Calculated properties

hydroxylated α-cristobalite SiO<sub>2</sub>(101) (single silanols, 4.9 OH/nm²), reaction Sn-O-H* + Ti(OMe)4 → Sn-O-Ti(OMe)3* + MeOH (next cycle's ligand exchange; following O-H* + SnCl4 → O-SnCl3* + HCl and then O-SnCl3* + H2O → O-SnCl2(OH)* + HCl and then O-SnCl2(OH)* + H2O → O-SnCl(OH)2* + HCl and then O-SnCl(OH)2* + H2O → O-Sn(OH)3* + HCl; the grafted Sn is bonded to one O and one OH of the surface), A<sub>cell</sub> = 1.63 nm²; HSE06-D3(BJ)//r2SCAN+rVV10 with a ωB97M-V cluster correction (remark: not checked against measurements; the starting surface has a lower form); ΔE<sub>ads</sub> of the pre-reaction complex (negative when bound): -2.02 eV
unterminated amorphous Al<sub>2</sub>O<sub>3</sub>, one impact of a neutral 25 eV H atom, incident along the normal, aimed at a point 0.1 Å from the highest Al atom, on a line that passes 0.10 Å from Al 0.5 Å below the top and 1.69 Å from O at the top, slab at 0 K, at the moment of the greatest force on the projectile; PBEsol on r2SCAN geometries (remark: not checked against measurements; one trajectory, not a mean; a learned potential made the glass); PE vs. resting slab + distant projectile: 23.62 eV
low-density amorphous InGaZnO<sub>4</sub> (4.75 g/cm³), In atom (neighbours O at 1.98, 2.03, 2.09 and 2.12 Å; nearest metal In at 3.22 Å; 5.45 Å from the defect) at an O vacancy (charge +1; the missing O was bonded to 2 In and 1 Zn; nearest metals In at 2.1 Å, Zn at 2.4 Å, Zn at 2.8 Å, Zn at 3.7 Å and Ga at 4.0 Å); r²SCAN (remark: not checked against measurements; a learned potential made the glass; this method's Ga and In couplings were 30 to 70% too small in two measured radicals; the isotropic part lacks core polarization; this form is never the stable one in HSE06); A<sub>iso</sub>(¹¹⁵In): 17.5 MHz; weakest principal hyperfine coupling to the indium-115 nucleus: 15.0 MHz; second-strongest principal hyperfine coupling to the indium-115 nucleus: 16.0 MHz; largest-magnitude eigenvalue of the In-115 hyperfine matrix: 21.7 MHz
non-crystalline SiOCN with 11 atom % H (represented by Si<sub>40</sub>O<sub>40</sub>N<sub>18</sub>C<sub>10</sub>H<sub>14</sub>), reaction Si-N + CH3OH → Si-OCH3 + H-N of one molecule with one Si-N bond, at a single typical bond 1.78 Å long, where the attacked Si has 1 Si–O, 2 Si–N and 1 Si–C bonds and the leaving N has 3 N–Si bonds, the reacting one at 109° and 126° to the others; r2SCAN+rVV10 (remark: this method missed its lab check on reaction energies; the glass is a bond-switching model; the attacked bond doesn't fully break); Δ<sub>r</sub>E relative to the infinitely separated molecule and glass, negative if exoergic: 1.53 eV
cubic diamond (Fd-3m) with 1.56% substitution of C by In (dopant density 2.8×10²¹ cm⁻³), periodic charge-neutral doping, pristine r2SCAN lattice constants, SOC not included; HSE06 on r2SCAN geometries (remark: not checked against measurements; the valence band edge is ill-defined); calculated average energy of the lowest minority-spin dopant band in the gap above the VB edge: 0.76 eV; calculated bottom of the lowest in-gap impurity band (minority spin) above the VBM: 0.47 eV; calculated E<sub>IB</sub>,top − E<sub>VBM</sub> for the lowest minority-spin in-gap impurity band: 1.54 eV; filling of the lowest minority-spin dopant-induced band in the energy gap: 96 %; In contribution to the lowest impurity band within the band gap, minority-spin channel: 28 %; projection of the lowest minority-spin in-gap impurity band onto the atoms adjacent to In: 38 %
amorphous 3:2:1 indium-gallium-zinc oxide, O atom (bonded to 1 In and 2 Zn at 1.93 to 2.06 Å), pristine structure from quench run 4; LAK on r2SCAN geometries (remark: such values missed their lab check; a learned potential made the glass); ¹⁷O quadrupole coupling C_Q (eQV_zz/h): 3.30 MHz
gaseous Zr(SiMe3)(OMe)3, name: trimethoxo(trimethylsilyl)zirconium; PBE0-D3(BJ)//ωB97X-D3(BJ) (remark: not checked against measurements; the ion is at best metastable); anion vertical detachment energy: 0.84 eV
free-standing (100) slab of nonpolar orthorhombic (Pbcn) Hf<sub>0.5</sub>Zr<sub>0.5</sub>O<sub>2</sub> with 6 cation layers, alternating Hf/Zr planes, 2 F substituting for each of 1 O per 30 Å² per side, indexed to a 4.9 × 5.7 × 5.2 Å cell; r2SCAN+rVV10 (remark: not checked against measurements); surface stress f along the 5.21 Å cell axis (f > 0 for tension): -0.83 N/m; diagonal component of the surface stress tensor perpendicular to the 5.21 Å lattice vector (tension taken as positive): 0.19 N/m; shear surface stress abs(f<sub>12</sub>) (axis 1 along the 5.21 Å lattice vector): 0.54 N/m
one H substituting for O in amorphous In-Hf-Zn oxide (In:Hf:Zn = 3:1:2); HSE06 (remark: a learned potential made the glass; not checked against measurements); inter-site standard deviation of the lowest single-step barrier, metal-bound H to hydroxyl, charge +1: 0.28 eV; site-to-site standard deviation of the lowest H hopping barrier, metal-to-metal hops, q = +1: 0.52 eV
the aqueous cleavage of the Si-N bond of Si(OH)3-NHSiH3 (a cluster model of silicon nitride) by water, no further explicit waters, etchant at 1 mol/L, direct path with no adduct; DLPNO-CCSD(T)/CBS//B3LYP-D4 plus ωB97M-V/SMD solvation (remark: this method missed its lab check); G<sub>rel</sub> of the reactant complex (RC) at 25 °C, with the infinitely separated reactants set to zero: 9.8 kJ/mol; free-energy barrier from the separated reactants for Si–O bond formation and Si–N bond cleavage at 25 °C: 131.4 kJ/mol; relative Gibbs energy of the post-reaction complex (25 °C, separated reactants as zero): -16.7 kJ/mol
SrTiO<sub>3</sub> (perovskite, 8 f.u. cell, 4 Ba in place of Sr, 4 Hf in place of Ti), one SQS realization, stress-free, space group Cc, pseudocubic lattice axes a ≤ b ≤ c, monodomain at 0 K, mechanically clamped; PBEsol (remark: the same calculation in r2SCAN+rVV10 missed its lab check; omits the quantum motion that keeps real SrTiO3 non-polar); large-signal permittivity along a over ±1 MV/cm: 64.8; field-induced polarization along a at 1 MV/cm (stiffer sense): 5.13 μC cm⁻²; capacitive energy density at an a-axis electric field of 1 MV/cm with the stiffer polarity: 2.49 J/cm³; dielectric polarisation induced along a by a 1 MV cm⁻¹ field in the higher-permittivity sense: 6.17 μC cm⁻²; dielectric energy density under 1 MV/cm applied in the more polarizable sense along a: 3.21 J/cm³
cubic BN (F-43m) with Si on 6.25% of the B sites (5.3×10²¹ cm⁻³), periodic array of neutral dopants, at the undoped r2SCAN lattice, no spin-orbit coupling; TASK on r2SCAN geometries (remark: not checked against measurements); shift of the valence band maximum on doping, referenced to the host atomic cores: -0.203 eV; spectral weight retained by the valence band edge: 99 %; Si share of the VB edge: 1.3 %; doping-induced conduction band edge shift (aligned at the host cores): -0.588 eV; spectral weight retained by the conduction band edge: 98 %; Si character of the CBM: 14 %
molybdenum phosphide (MoP) (space group P-6m2, no. 187), Si diffusing by the vacancy mechanism, P-site substitutional–vacancy pair, vacancy also on the P site; optB86b-vdW on r2SCAN geometries (remark: not checked against measurements; activation energies built on it missed their lab check); barrier to migration parallel to the (001) plane: 1.92 eV; E<sub>m</sub> (3D), upper bound: 4.27 eV; peak energy of the highest impurity–vacancy exchange step, measured from the most strongly bound impurity–vacancy pair: 1.55 eV
pristine Rh(111), surface Rh atom (bonded to 9 Rh, and to S of the adsorbate; 0.1 Å above the adsorbate-free surface's top heavy atom; one of 2 alike) beside intact adsorbed MeSH, at a coverage of 1.01/nm²; r2SCAN+rVV10 (remark: at best metastable, as a reacted form is lower); shortest Rh-Rh bond distance: 2.65 Å; longest Rh-Rh bond distance: 2.76 Å; interatomic distance of the Rh-S bond (substrate to adsorbate): 2.24 Å
interstitial H near the HfO<sub>2</sub>–GaAs(001) interface (Ga-terminated GaAs), 2.5 Å into the GaAs from interface 2, the lower cation-terminated (001) face of GaAs against HfO2, bonded to 1 As at charge +1, bonded to 1 Ga at charge -1; HSE06 (remark: one site in one model; its depth differs with its charge); total spin moment in charge state -1: 0.00 μB; shortest bond length of the H atom, to Ga, charge state -1: 1.664 Å; partial charge of the hydrogen atom from intrinsic atomic orbitals, charge state -1: -0.19 e
amorphous 1:1:2 indium-gallium-zinc oxide, Ga atom (bonded to 4 O; 2.67 Å from the defect) at interstitial H (charge +1; as a hydroxyl; nearest metals Ga at 2.5 Å, Zn at 2.6 Å, Ga at 2.7 Å, In at 2.7 Å and In at 2.8 Å); HSE06 on r2SCAN geometries (remark: such values missed their lab check; a learned potential made the glass; includes a lasting rearrangement of the glass); C_Q(⁷¹Ga): 16.9 MHz
β-silicon nitride, substitutional C on the Si site complexed with substitutional Ge on the Si site, μ<sub>tot</sub>(q = -2) = 0 μB, μ<sub>tot</sub>(q = -3) = 1 μB, q = -2 in a metastable atomic configuration; HSE06 (remark: one charge is never the lowest (negative U); such energies were too low in their lab check); vertical absorption energy for exciting an electron from the defect at charge -3 to the conduction band: 2.12 eV; vertical PL energy, valence band hole captured by the defect at q = -3: 3.65 eV
unsupported (001) nanosheet comprising 6 cationic layers of orthorhombic Pca21-Hf<sub>0.5</sub>Zr<sub>0.5</sub>O<sub>2</sub>, P along c, Hf/Zr alternating planes, 1×2, +P face capped with 2 OH⁻ and −P face with 2 H⁺, 1×Zn_Hf and 1×V_O per 53 Å² cell, dopants in the topmost cation layer at the OH⁻-capped +P face; LDA on r2SCAN+rVV10 geometries (remark: not checked against measurements; the doped film is only metastable); energy of solution with wurtzite ZnO as reactant and monoclinic HfO<sub>2</sub> as product: 0.421 eV per Zn
hydrogen interstitial (H_i) in amorphous In-W oxide with In:W = 14:1, model 3 (156 atoms/cell), Fermi level at E<sub>C</sub>, reservoir ½H<sub>2</sub>; HSE06 (remark: a learned potential made the glass; not checked against measurements); E<sub>f</sub> at the most stable site (q = +1): -1.55 eV; ΔE<sub>f</sub>(q = -1) at the lowest-energy site, with q = -1 limited to the hydride: 0.97 eV
reaction Ru(hfac)2(CO)2* → Ru(hfac)2(CO)* + CO* on Ru(0001) precovered with 15.7 Zn per nm², 1.59 nm² cell, hfac: hexafluoroacetylacetonate; RPBE//rev-vdW-DF2; apparent activation energy relative to the gas-phase reactant: 3.11 eV
Si0.5Ge0.5(100), with OH on each dimer's Si and H on its Ge, on alternate sides of the row, band of the Ge-H stretch of GeH bonded to Ge and two Si (one mode per cell) at the reacting site after the step O-H* + Hf(NMe2)4 → O-Hf(NMe2)3* + HNMe2, 1.2 nm² cell; PBEsol (remark: one random arrangement of the alloy; the product may have lower forms); bond length averaged over the stretching bonds: 1.557 Å
AlOs (space group Pm-3m, no. 221), substitutional Sb on the Os site, chemical potentials bounded by the elemental phases or spontaneous vacancy formation, competing compounds not considered; PBEsol on r2SCAN geometries (remark: not checked against measurements); solution energy of Sb under Os-rich conditions, relative to bulk Sb: 1.59 eV; solution energy of Sb under Al-rich conditions, relative to bulk Sb: 0.89 eV
o-hafnia (space group Pca2<sub>1</sub>, no. 29), substitutional N on the O site complexed with substitutional Si on the Hf site, charge 0, spin 1/2, on the O site with 3 Hf at a mean 2.10 Å, about C1 symmetry, nucleus: Si with 4 O at 1.69 to 1.97 Å and 1 N at 1.83 Å, part of the defect, 1.83 Å from the atom with the most spin; r2SCAN on HSE06 geometries (remark: this charge is never the stable one; the electron may be partly the host's own); atomic spin population (Voronoi partitioning): -0.014 electrons
grain-boundary Ru in fcc Cu (Σ19 symmetric tilt, (331) plane, [1-10] axis), 1 solute atom per 1.11 nm²; r²SCAN (remark: this method missed its lab check); E<sub>seg</sub>,min (from a bulk Cu substitutional site, negative if bound): -0.12 eV
a 6-atom Nb cluster on bare tetragonal W2N(001), of the β-Mo2N type, lowest form found, unreacted with the surface; r2SCAN+rVV10 (remark: this method missed its lab check; a larger cell may hold a lower, longer shape; rests on an intact structure that is metastable against reacting with the surface; the slab's magnetism may be an artefact; the surface is metastable, as it has a lower form); cluster binding energy per atom vs. separated adatoms on the surface (positive = bound): 0.71 eV; energy per metal atom referenced to the bulk phase of the metal: 0.42 eV; average binding energy per atom of the supported cluster, free-atom reference (positive = bound): 6.34 eV; energy required to break up into separate 4- and 2-atom clusters on the surface: 1.23 eV; energy required to break up into separate 3- and 3-atom clusters on the surface: 1.62 eV
baddeleyite (zirconium dioxide), substitutional F on the O site complexed with substitutional Ga on the Zr site, charge 0, on the O site with 3 Zr at 2.05 to 2.16 Å, atom: Ga with 5 O at 1.91 to 2.06 Å and 1 F at 2.32 Å, part of the defect; r2SCAN ΔSCF (remark: such values missed their lab check, which had only other elements); Ga 2p core-level shift with respect to Ga_Zr in the -1 charge state: 0.39 eV; initial-state contribution to the Ga 2p core-level shift relative to substitutional Ga on the Zr site in charge state -1: 0.36 eV; final-state contribution to the Ga 2p core-level shift relative to Ga on the Zr site in charge state -1: 0.03 eV
boron nitride (BN) (space group F-43m, no. 216), substitutional O on the N site complexed with substitutional O on the N site, defect charge 0, Cs point symmetry; PBEsol at r2SCAN's lattice; average distance to 3 neighbouring B atoms from the defect O whose closest B is nearer: 1.482 Å; average distance to 3 neighbouring B atoms from the defect O whose closest B is further away: 1.541 Å
layered hexagonal (held flat) GaN with Mg on 25% of the cation sites and Mo on 8.33% of the cation sites, stress-free, one quasi-random Ga32Mg12Mo4N48 cell; r2SCAN+rVV10 (remark: an electronic state is unsure); cell volume per cation: 22.81 Å3; c/a: 1.343
LaCl<sub>3</sub> (10-10) surface, reaction La(NMe2)2* + Cl* → La vacancy + LaCl(NMe2)2(g) at a top La atom (originally bonded to 8 Cl), 1.96 nm² slab cell; ωB97M-V//r2SCAN+rVV10 (remark: not checked against measurements); energy change on desorption of the etch product: 5.22 eV
intermediate in the aqueous cleavage of the Si-O bond of Si(OSiH3)(CH3)2-OSiH3 (a cluster model of a low-k organosilicate) by F⁻ with NH4⁺, 3 further explicit waters, etchant at 1 mol/L, its parts already together, associative path; at this point: adduct; ωB97M-V/SMD//B3LYP-D4; Si–O(leaving group) Wiberg bond index: 0.52; partial charge on the central Si from IAO population analysis: 1.66 e; q<sub>IAO</sub>(leaving O): -1.02 e; new-bond Si–F Wiberg index: 0.33
3C-silicon carbide (space group F-43m, no. 216), substitutional P on the Si site complexed with an interstitial H atom, 3C polytype, charge 0, C3v symmetry, local vibrational mode: the 2nd highest of 4 found about its light atoms; HSE06 at r2SCAN's lattice (remark: the defect has a further local mode, which wasn't calculated); harm. freq.: 1407 cm^-1
amorphous indium zinc oxide with an atomic In:Zn ratio of 2:1, O atom (bonded to 3 In and 1 Zn; 3.51 Å from the defect) at an O vacancy with one H 2.7 Å away (charge -1; as H on metal; the missing O was bonded to 3 In and 1 Zn; the metals nearest to the vacant site are In at 1.5 Å, In at 2.1 Å, Zn at 2.2 Å, In at 2.4 Å and In at 3.7 Å); r²SCAN (remark: such values missed their lab check; a learned potential made the glass; it may ionize in a larger cell; metals trap two of the electrons, and in HSE06 such forms are almost never as stable as charge +1); ¹⁷O quadrupole coupling C_Q (eQV_zz/h): -1.29 MHz; quadrupolar asymmetry: 0.32